formula	space group	functional	remark	result
TeSe2	R-3m	r²SCAN+rVV10	has imaginary modes	most imaginary phonon frequency -15 cm-1; highest phonon frequency 228 cm-1
orthorhombic MgCrTiS4	Imma, No. 74	r2SCAN	has imaginary modes	most imaginary phonon frequency -216 cm-1